DFT results

According to r²SCAN+rVV10, an NbOI2-type monolayer of NbOBr2 (at +2% biaxial strain, uniform polarization reversal at fixed lattice) (remark: not checked against measurements) has a switching barrier of 73.43 meV per 8-atom cell.

At the r²SCAN+rVV10 level, MoO2Cl2 adsorbed on a full inhibitor layer of pyridine (bound by pyridine → C5H4N* + ½ H2; 4.5 per nm²) on clean TiN(100) surface (cell footprint 1.78 nm²) (remark: not checked against measurements; the adsorbed precursor is ionized, so this holds only at about one per cell) shows a molecular adsorption energy (negative if bound) of -1.21 eV.